First-principles data

According to PBE+D2, antifluorite Li2Te [Fm-3m] has a static dielectric constant κ of 6.9.
At the r2SCAN+D3(BJ)-ATM level, rock-salt CaTe [Fm-3m] shows a static dielectric constant κ of 11.2.
At the PBEsol level, BaCdAsF [P4/nmm] (+2% uniaxial strain along [001]) (remark: doubtful) shows a static dielectric constant κ of 19.6.
At the PBEsol level, trigonal ordered Cd0.25Zn0.75Te [P3m1] (remark: doubtful) shows a static dielectric constant κ of 11.4.
At the PBEsol level, trigonal InAl5Sb6 [P31m] (remark: doubtful) shows a static dielectric constant κ of 13.7.
At the PBEsol level, MgZn2O3 [Imm2] (-2.4% uniaxial strain along [001]) shows a static dielectric constant κ of 8.1.
According to PBEsol, cubic CdRbF3 (applied [001]–[110] shear of +2.25%) has a static dielectric constant κ of 17.9.
Experimentally, CsCl (Pm-3m) has a static permittivity of 7.2 (table mostly at 300 K). According to LDA, α-CsCl [Pm-3m] has a static dielectric constant κ of 7.3.
According to PBEsol, InGaAlP3 [P3m1] (remark: doubtful) has a static dielectric constant κ of 12.5.
At the PBE level, orthorhombic ordered Ge0.5Si0.5O2 [Cmmm] (applied [001]–[010] shear of +1.5%) shows a static dielectric constant κ of 13.4.
At the PBE level, elpasolite Cs2LiYCl6 [Fm-3m] shows a static dielectric constant κ of 14.0.
At the LDA level, rhombohedral CsSbF6 [R-3] shows a static dielectric constant κ of 4.7.
In the lab, unstrained ZnO (wurtzite, P63mc) shows a static permittivity of 9. According to LDA, wurtzite ZnO [P63mc] (applied [11-20]–[0001] shear of +3%) (remark: doubtful) has a static dielectric constant κ of 9.7.
Experimentally, MgTe (P63mc) has a static permittivity of 6.1 (β, wurtzite). According to PBE+D3, wurtzite MgTe [P63mc] has a static dielectric constant κ of 7.8.
At the PBEsol level, tetragonal ordered Mg0.5Hg0.5S [P-4m2] (remark: doubtful) shows a static dielectric constant κ of 12.1.
According to PBEsol, trigonal Ga2InScO6 [P-3m1] has a static dielectric constant κ of 18.0.